Formula	Symmetry	System	Method	Remark	Result
tetragonal YB4	P4/mbm	bromine replacing boron (site 2 of 3), doped with 6.25% bromine	DFT-r2SCAN	-	lattice parameter along the a axis 7.360 Å; lattice parameter c 4.110 Å; doped-site bond distance d_avg, averaged over the 3 nearest neighbours 2.127 Å; change in average atomic volume 9.765 %
hexagonal Ni3PdLaB	P6/mmm	neutral palladium-on-lanthanum antisite (18-fold site), 36-atom supercell, referenced to the pure elements	DFT-r2SCAN	-	formation enthalpy 1.32 eV
Hf6Zr2Mn	P-62m	Y substituting for Zr, 1 in 6	DFT-HSE06	-	electronic DOS in a window of about ±0.4 eV centered on the Fermi energy 0.891 states/eV per atom
cubic La3Te4	I-43d	iodine replacing tellurium, 1 of 16 replaced	DFT-PBEsol	-	substitutional energy 0.56 eV
trigonal AlSiO3	P-31m	-	SevenNet-l3i5 (machine-learned potential)	-	heat of formation -2.64 eV atom⁻¹
orthorhombic Hf2BiNaO6	Imm2	neutral interstitial sodium, 30-atom supercell, referenced to the pure elements	DFT-PBEsol	-	formation enthalpy 1.63 eV
(110)-oriented monoclinic Sc6S5 surface	C2/m	5.2-Å-thick slab	PET-OMAD-S (machine-learned potential)	-	γ_surf 1.11 J m⁻²
W3ZrS6Te2	Imm2	-	HSE06+D3(BJ)	doubtful: it includes the strain energy of another functional's geometry	heat of formation -0.86 eV atom⁻¹
orthorhombic Cu5Co2	Immm	-	DFT-PBEsol	-	softest optical mode frequency at q = 0 (negative if unstable) 68.40 cm^-1
(010)-oriented monoclinic ordered Bi2Se0.5Te2.5 surface	C2/m	4.3-Å-thick slab	DFT-r2SCAN	-	theoretical smallest valence-to-conduction band gap at the same k-point 0.419 eV
(100)-oriented orthorhombic W4TaTi3 surface	Cmm2	7.9-Å-thick slab	DFT-r2SCAN	-	γ_surf 2.92 J m⁻²
monoclinic PdBaO3	C2/m	-	DFT-PBEsol	-	arithmetic mean of the Voigt and Reuss shear moduli 31.12 GPa; aggregate Young's modulus Y (VRH) 82.96 GPa; ν_VRH 0.333; longitudinal acoustic velocity (polycrystalline average) 4.329 km/s; S-wave velocity of the polycrystalline material 2.167 km/s
monoclinic Pt2Sn2SSe7	Cm	nanosheet, 2L	DFT-r2SCAN	-	me* 0.62 m_0
L21 AlCu2Ti	-	magnesium replacing aluminum, 1 of 8 replaced	DFT-PBEsol	-	substitutional energy 0.89 eV
tetragonal PbSr3Sb2O	I4mm	-	SevenNet-0 (machine-learned potential)	-	volume 30.5 Å³/atom
tetragonal AgLiSr2Te2F2	P-4m2	-	DFT-HSE06	-	formation energy referenced to the P4/nmm phases of SrLiTeF and SrAgTeF -6.754 meV atom⁻¹